Computed values

SiO2(101) (α-cristobalite, 4.9 Cl/nm²), etch step (*O)3SiCl + HF(g) + NH3(g) → (*O)2SiClF + *OH + NH3(g) (HF breaking the Si-O back bond, with NH3 as the proton's relay), simulation cell of 1.63 nm² / HSE06-D3(BJ)//r²SCAN+rVV10 with a CCSD(T) cluster correction (remark: not checked against measurements) / simultaneous adsorption energy of both reactant molecules (below zero when bound) -0.81 eV / reaction energy from separated reactants to separated products 0.25 eV / reaction energy ΔE_r (free reactants to adsorbed products, desorption excluded) -0.31 eV